| compound | case | functional | remark | result |
|---|---|---|---|---|
| H-saturated Si(100)-2×1 (two H per dimer, one on each Si) | band of the symmetric C-H stretch of CH3 bonded to Al (2 modes per cell) at the reacting site after the step Si-H* + AlMe3 → Si-AlMe2* + CH4, 1.2 nm² surface cell | rev-vdW-DF2 | the product may have lower forms | average length of the stretching bonds 1.105 Å |
| low-cristobalite SiO2(101) (single-silanol coverage: 4.9 nm⁻²) | band of the Hf-O stretch of OH bonded to Hf (mixed with the bend of OH bonded to Hf; the 2nd highest in wavenumber of 3 such; one mode per cell) at the reacting site before the step Hf-O-H* + HfCl4 → Hf-O-HfCl3* + HCl (earlier: HfCl4 binds at O-H and loses Cl as HCl, then H2O replaces the grafted group's Cl with OH, releasing HCl (three times)), 1.6 nm² surface cell | r2SCAN+rVV10 | - | average length of the stretching bonds 1.984 Å; longitudinal Cartesian force constant between the bonded atoms 17.5 eV/Å² |